Simulation summary

Calculations on a neutral Pd-on-Ga antisite (4-fold site) in Sr2Pd4Ga3Al in P-4m2 (40-atom cell, from the pure elements) with GGA-PBEsol yield an E<sub>f</sub> of 0.49 eV.